r2SCAN meta-GGA gives the Ta_Hf–Al_Hf center in monoclinic HfO₂ (q = 0) a Bader charge on a single O atom at 3.1 Å from the defect centre, the lower of 2 distinct values there of -1.38 e, a Bader charge on a single O atom at 3.1 Å from the defect centre, the higher of 2 distinct values there of -1.27 e, a Bader effective charge of an individual Hf atom at a distance of 3.1 Å from the defect center of 2.66 e, a Bader effective charge of an individual O atom at a distance of 3.2 Å from the defect center of -1.32 e, a Bader effective charge of an individual O atom at a distance of 3.7 Å from the defect center of -1.40 e and a Bader effective charge of an individual O atom at a distance of 3.8 Å from the defect center of -1.33 e.